Calculated properties

Sn in place of Ge or Si at the interface of PtSi(110) on Si0.5Ge0.5(111), 1.25×10¹⁴ per cm²
functional: HSE06
remark: the Fermi level reaches a band edge; an idealized interface; the same calculation in r2SCAN failed its lab check
Schottky barrier height for electrons, φ_Bn: 0.98 eV
hole barrier height: -0.06 eV

TiB(101)/Rb₂S₃(110) junction
functional: r²SCAN+rVV10
remark: this method failed a lab check: work of separation
ideal work of separation: 3.48 J m⁻²

ZnTe(100)/cubic CdSe(100) heterojunction, coincidence cell 3
functional: r²SCAN+rVV10 with dielectric-dependent hybrid r²SCAN band edges
valence band step from CdSe to ZnTe: 0.92 eV
lab value: the interface of ZnTe with CdSe (zincblende): valence band offset = 0.64 eV (in size, film, type II alignment, x-ray photoelectron spectroscopy)

Si→P substitution at the TiN(111)/Si(111) junction interface, 2D concentration of 1.95×10¹⁴ atoms per cm²
functional: HSE06
remark: an idealized interface; the same calculation in r2SCAN failed its lab check
relative energy E_rel on an interior Si lattice site (main interface site taken as zero): 1.03 eV
substitutional impurity energy in the third atomic plane of silicon, referenced to the principal interface site: 0.09 eV
total energy with the impurity replacing Si in the first atomic layer of Si minus that with it at the main interface site: 0.00 eV

Fe(110) bonded to SrO(001)
functional: r²SCAN+rVV10
remark: this method failed a lab check: a work of adhesion's change between two substrates
ideal work of separation: 1.07 J m⁻²
adhesion work (no more than twice the surface energy of the metal): 1.07 J m⁻²
equilibrium contact angle: 129 deg

Al₄C₃(0001)/hexagonal GaN(112̄0) junction
functional: r²SCAN+rVV10
ideal work of separation: 1.38 J m⁻²
closest atomic contact across the interface: 1.90 angstrom
interfacial dipole energy: -0.78 eV

Sr(111) bonded to Ta₂O₅(100)
functional: r²SCAN+rVV10
remark: this method failed its lab check
ideal work of separation: 1.61 J m⁻²
adhesion work (no more than twice the surface energy of the metal): 0.86 J m⁻²
equilibrium contact angle: 0 deg

Ta₀.₇Ti₀.₃O₂.₃₅ gate dielectric on monolayer MoS₂
functional: r²SCAN with hybrid band edges
remark: a learned potential made the glass; this method failed its lab check
conduction band offset (barrier for electrons): 0.908 eV
valence band offset (barrier for holes): 2.202 eV

MnAs(101̄0)/Ca₂SnO₄(101) junction
functional: r²SCAN+rVV10
closest atomic contact across the interface: 1.87 angstrom
interfacial dipole energy: 1.82 eV

3C-SiC(100) with a TiIr₃ overlayer
functional: r²SCAN with HSE06 band edges
remark: this method failed its lab check
n-SBH: 0.71 eV
p-SBH: 1.51 eV

Tc(0001)/Si₂N₂O(110) junction
functional: r²SCAN+rVV10
closest atomic contact across the interface: 2.21 angstrom
interfacial dipole energy: -0.03 eV

Ni3Ge on 6H-SiC(0001)
functional: r²SCAN
interface energy: 1.14 J m⁻²

β-Ga₂O₃(010) with a TiRu overlayer
functional: r²SCAN
interface energy: -0.92 J m⁻²

AlGaN₂(100) [wurtzite (11-20)]/BeTe(110) heterojunction
functional: r²SCAN+rVV10 with HSE06 band edges
valence band step from BeTe to AlGaN₂: -1.82 eV
conduction band step from BeTe to AlGaN₂: 0.19 eV

Fd-3m LaRu2(100) on Pnma Sb2Se3(100)
functional: r²SCAN+rVV10
closest atomic contact across the interface: 2.43 angstrom
interfacial dipole energy: -1.60 eV

B substituting for Si at the type-A NiSi₂(111)/Si(111) interface, 2D concentration of 0.49×10¹⁴ atoms per cm²
functional: r²SCAN
remark: an idealized interface; this method failed its lab check
E_seg (from bulk Si): -0.23 eV
energy of segregation to the interface from within NiSi₂: -0.91 eV

Si(110) with a TiSi overlayer, with segregated La
functional: r²SCAN
interface energy: 1.06 J m⁻²

Ta₀.₇Si₀.₃O₂.₃₅ gate dielectric on 4H-SiC
functional: r²SCAN
remark: a learned potential made the glass
density ρ of the insulating film: 5.440 g/cm³
insulator ε_∞: 3.288

AlInAs₂(100) [zincblende (110)]/As₂Te₃(201) junction
functional: r²SCAN+rVV10
ideal work of separation: 0.39 J m⁻²
closest atomic contact across the interface: 2.59 angstrom
interfacial dipole energy: 0.19 eV

crystalline PtRe–Al₂O₃ interface, with 7 O/nm² at the interface
functional: r²SCAN
remark: a learned potential made the glass; this method failed its lab check
effective work function of the metal on the dielectric: 6.483 eV

P4/mmm MnIr(110) on Pm-3n Nb3Sn(100)
functional: r²SCAN+rVV10
ideal work of separation: 4.52 J m⁻²
closest atomic contact across the interface: 2.65 angstrom
ΔΦ (MnIr relative to Nb₃Sn): 0.72 eV

CdS(101̄0) with a Hf₃Rh₅ overlayer
functional: r²SCAN
interface energy: 0.59 J m⁻²

GeSe(100)/tetragonal GeO₂(100) junction
functional: r²SCAN+rVV10
ideal work of separation: 0.31 J m⁻²
closest atomic contact across the interface: 2.95 angstrom
interfacial dipole energy: -0.72 eV

La₀.₅Bi₀.₅GaO₃/PbTiO₃, (001) orientation, at the in-plane lattice constant of SrTiO₃
functional: a dielectric-dependent hybrid + spin-orbit coupling
remark: this method failed a lab check: barrier for electrons
conduction band step from La₀.₅Bi₀.₅GaO₃ to PbTiO₃: -1.201 eV

monoclinic Ga₂O₃(100)/CdSnP₂(100) junction
functional: r²SCAN+rVV10
ideal work of separation: 0.26 J m⁻²
closest atomic contact across the interface: 2.67 angstrom
interfacial dipole energy: 0.69 eV

crystalline VAlC₂–HfO₂ interface
functional: r²SCAN
remark: a learned potential made the glass
separated-electrode WF: 4.463 eV
rigid work of separation: 2.738 J m⁻²

InGaSb (In content 50%)/In₀.₃₇₅Al₀.₁₈₇₅Ga₀.₄₃₇₅Sb, (110) orientation, at the in-plane lattice constant of InAs₀.₈₁₂₅Sb₀.₁₈₇₅
functional: HSE06 + spin-orbit coupling
conduction band step from In₀.₅Ga₀.₅Sb to In₀.₃₇₅Al₀.₁₈₇₅Ga₀.₄₃₇₅Sb: 0.171 eV
valence band step from In₀.₃₇₅Al₀.₁₈₇₅Ga₀.₄₃₇₅Sb to In₀.₅Ga₀.₅Sb: 0.094 eV
calculated energy gap of In₀.₅Ga₀.₅Sb: 0.359 eV
calculated energy gap of In₀.₃₇₅Al₀.₁₈₇₅Ga₀.₄₃₇₅Sb: 0.624 eV

Ta₃Al₂C(100)/HfO₂(010) [Pbca] junction
functional: r²SCAN+rVV10
remark: this method failed a lab check: work of separation
ideal work of separation: 2.58 J m⁻²

Al₀.₇B₀.₃O₁.₂₉N₀.₁₄ gate dielectric on GaN
functional: r²SCAN with hybrid band edges
remark: a learned potential made the glass
valence band offset (barrier for holes): 0.914 eV

amorphous SiO2/largely crystalline HfO2 with an oxide layer of 50% B and 50% V
functional: r²SCAN
remark: a learned potential made the glass
shift in threshold voltage: -0.164 V
additional thickness: 2.931 angstrom
E_form per cation w.r.t. crystalline oxide: -0.041 eV

α-FeSi2 on AlSb(001)
functional: r²SCAN with HSE06 band edges
remark: this method failed a lab check: a barrier's change between two contacts on one III–V crystal; this method failed a lab check: a barrier's change between two nitrides or other such compounds on Si or Ge
n-SBH: 0.95 eV
p-SBH: 0.62 eV

GaN(0001̄) with a Pt overlayer
functional: r²SCAN
interface energy: -0.03 J m⁻²